First-principles data

At the a mean-field microkinetic model on r²SCAN+rVV10//rev-vdW-DF2 (worse than guessing on published processes) level, thermal ALD of TiAl on Al-terminated γ-TiAl(110) from Ti(N(CH3)2)4, then Al(C2H5)3 (doses: 10 Pa for 2 s then 100 Pa for 10 s, with 5 s purges) (remark: this model missed its lab check; the model has no sink for the precursor's carbon, so any that stays limits growth; saturation is unsure, as dense layers rebuild the surface; the slab's lower magnetic state isn't used; no growth of TiAl, with solid AlN favoured; that may be false, as this functional puts deposition too far uphill; the co-reactant alone keeps depositing its own metal; not yet steady) shows a net Al growth per cycle (400 °C) of 0.19 atoms/nm² and a net Ti growth per cycle (400 °C) of 0.00 atoms/nm². At the a mean-field microkinetic model on r²SCAN+rVV10//rev-vdW-DF2 (worse than guessing on published processes) level, thermal ALD of CuAl2 on Al-terminated θ-CuAl2(001) from Cu(P(CH3)3)Cp, then AlCl3, then H2 (doses: 10 Pa for 2 s then 100 Pa for 10 s then 100 Pa for 10 s, with 5 s purges) (remark: this model missed its lab check; the precursor already loosens a ligand as it lands; the model has no sink for the precursor's carbon, so any that stays limits growth; some by-products' volatility is assumed; saturation is unsure, as dense layers rebuild the surface; self-limited growth, off the film's composition, with solid C favoured) shows a net Al growth per cycle (400 °C) of 0.00 atoms/nm² and a net Cu growth per cycle (400 °C) of 0.52 atoms/nm². At the a mean-field microkinetic model on r²SCAN+rVV10//rev-vdW-DF2 (worse than guessing on published processes) level, RuAl deposition by thermal ALD with successive exposures of aluminum-terminated RuAl(100) to RuF5, Al(N(CH3)2)3 and H2 (doses: 10 Pa for 2 s then 100 Pa for 10 s then 100 Pa for 10 s, with 5 s purges) (remark: this model missed its lab check; saturation is unsure, as dense layers rebuild the surface; no growth of RuAl, with solid AlF3 favoured; that may be false, as this functional puts deposition too far uphill) shows a net Al growth per cycle (200 °C) of 0.00 atoms/nm² and a net Ru growth per cycle (200 °C) of 0.00 atoms/nm². At the a mean-field microkinetic model on r²SCAN+rVV10//rev-vdW-DF2 (worse than guessing on published processes) level, thermal ALD of RhAl on Al/Rh-terminated RhAl(110) from Rh(C2H4)2Cp, then Al(CH3)2Cl, then H2 (doses: 10 Pa for 2 s then 100 Pa for 10 s then 100 Pa for 10 s, with 5 s purges) (remark: this model missed its lab check; the model has no sink for the precursor's carbon, so any that stays limits growth; no growth of RhAl, with solid C favoured; that may be false, as this functional puts deposition too far uphill; not yet steady) shows a net Al growth per cycle (100 °C) of 0.035 atoms/nm² and a net Rh growth per cycle (100 °C) of 0.035 atoms/nm². At the a mean-field microkinetic model on optB88-vdW//rev-vdW-DF2 (worse than guessing on published processes) level, thermal ALD of Al3Ti on Al-terminated Al3Ti(110) from TiCpCl3, then AlCl3, then H2 (doses: 10 Pa for 2 s then 100 Pa for 10 s then 100 Pa for 10 s, with 5 s purges) (remark: this model missed its lab check; the model has no sink for the precursor's carbon, so any that stays limits growth; no growth of Al3Ti, with solid TiC favoured; that may be false, as this functional puts deposition too far uphill; not yet steady) shows a net Al growth per cycle (200 °C) of -0.025 atoms/nm² and a net Ti growth per cycle (200 °C) of -0.0084 atoms/nm². At the a mean-field microkinetic model on optB88-vdW//rev-vdW-DF2 (worse than guessing on published processes) level, the CoH(PF3)4/Al(CH3CH(CH2)CH3)3 thermal ALD process for CoAl on Al/Co-terminated CoAl(110) (doses: 10 Pa for 2 s then 100 Pa for 10 s, with 5 s purges) (remark: this model missed its lab check; growth from the precursor alone may be false; no growth of CoAl, with solid C favoured; that may be false, as this functional puts deposition too far uphill) shows a net Al growth per cycle (100 °C) of 0.00 atoms/nm² and a net Co growth per cycle (100 °C) of 0.00 atoms/nm². At the a mean-field microkinetic model on rev-vdW-DF2 (worse than guessing on published processes) level, thermal ALD of NiAl on Al/Ni-terminated NiAl(110) from Ni(iPr-dad)2, then AlH(CH3)2 (doses: 10 Pa for 2 s then 100 Pa for 10 s, with 5 s purges, iPr-dad: 1,4-diisopropyl-1,4-diazabutadiene) (remark: this model missed its lab check; the model has no sink for the precursor's carbon, so any that stays limits growth; saturation is unsure, as dense layers rebuild the surface; the cycles deposit an excess of the co-reactant's metal, with solid AlN favoured; the co-reactant alone keeps depositing its own metal) shows a net Al growth per cycle (300 °C) of 19 atoms/nm² and a net Ni growth per cycle (300 °C) of 0.00 atoms/nm². According to a mean-field microkinetic model on rev-vdW-DF2 (worse than guessing on published processes), thermal atomic layer deposition of IrAl from Ir(CH2CHCH2)3, followed by Al(CH3)3 and then H2, on the mixed Al/Ir-terminated IrAl(110) surface (doses: 10 Pa for 2 s then 100 Pa for 10 s then 100 Pa for 10 s, with 5 s purges) (remark: this model missed its lab check; the model has no sink for the precursor's carbon, so any that stays limits growth; the cycles deposit an excess of the co-reactant's metal, off the film's composition; the co-reactant alone keeps depositing its own metal) has a net Al growth per cycle (400 °C) of 110 atoms/nm² and a net Ir growth per cycle (400 °C) of 0.75 atoms/nm². According to a mean-field microkinetic model on rev-vdW-DF2 (worse than guessing on published processes), thermal ALD of Al3Ta on Al-terminated Al3Ta(110) from TaCp(CO)4, then Al(N(CH3)2)3, then H2 (doses: 10 Pa for 2 s then 100 Pa for 10 s then 100 Pa for 10 s, with 5 s purges) (remark: this model missed its lab check; the model has no sink for the precursor's carbon, so any that stays limits growth; no growth of Al3Ta, with solid AlN favoured; that may be false, as this functional puts deposition too far uphill) has a net Al growth per cycle (300 °C) of 0.00 atoms/nm² and a net Ta growth per cycle (300 °C) of 0.00 atoms/nm².